Q: What does GFN1-xTB (tight binding) give for WSSe (space group P-3m1) (+2.4% uniaxial strain along [1-100], other dimensions held)?
A: The total energy per atom referenced to zero strain is 5.852 meV atom⁻¹ and the uniaxial normal stress (compression negative) is 4.223 GPa.

Task: estimate the PET-OMat-S (machine-learned potential) result for alpha-lithium aluminum oxide (space group R3̄m, no. 166) (+0.5% uniaxial strain along [0001]).
Answer: total energy per atom referenced to zero strain 0.150 meV atom⁻¹ and uniaxial normal stress (compression negative) 1.184 GPa

Task: estimate the PET-OMAD-S (machine-learned potential) result for HfTi3Si3Ge (space group Pm) (+3.6% biaxial strain in the (010) plane).
Answer: total energy per atom referenced to zero strain 27.22 meV atom⁻¹ and mean in-plane normal stress in the tension-positive convention 7.387 GPa

Q: What does PET-OMat-S (machine-learned potential) give for MoFeGa₂Ge₂ (molybdenum iron gallium germanide) (space group P4̄m2, no. 115) (-1.6% uniaxial strain along [100])?
A: The total energy per atom referenced to zero strain is 0.434 meV atom⁻¹ and the uniaxial normal stress (compression negative) is -0.606 GPa.

Task: estimate the PET-MAD-S 1.6 (machine-learned potential) result for tetragonal CrB (space group I41/amd) (+2.25% shear strain between [110] and [001]).
Answer: total energy per atom referenced to zero strain 2.543 meV atom⁻¹ and τ 4.445 GPa

Task: estimate the PET-OMat-S (machine-learned potential) result for intermetallic Al₂Cu (space group P3̄m1, no. 164) (+4.5% biaxial strain in the (11-20) plane, other dimensions held).
Answer: total energy per atom referenced to zero strain 40.69 meV atom⁻¹ and mean in-plane normal stress in the tension-positive convention 8.728 GPa

Task: estimate the PET-OMAD-S (machine-learned potential) result for TaNbO₅ (tantalum niobium oxide) (space group Pm, no. 6) (+1.2% biaxial strain in the (001) plane).
Answer: total energy per atom referenced to zero strain 5.366 meV atom⁻¹ and mean in-plane normal stress in the tension-positive convention 5.179 GPa

Task: estimate the PET-OMat-S (machine-learned potential) result for intermetallic ScNb₃ (space group P2/m, no. 10) (-3% uniaxial strain along [100], other dimensions held).
Answer: total energy per atom referenced to zero strain 9.239 meV atom⁻¹ and uniaxial normal stress (compression negative) -5.424 GPa